DFT results

formula & system & functional & remark & enthalpy of mixing from the two-dimensional end members WSeTe and MoSeTe of the same structure type [meV/atom] \\
\hline
Mo₂WSe₃Te₃ & 2D slab & PW91 & doubtful: the cell and its end members may not have kept one structure & -1.737 \\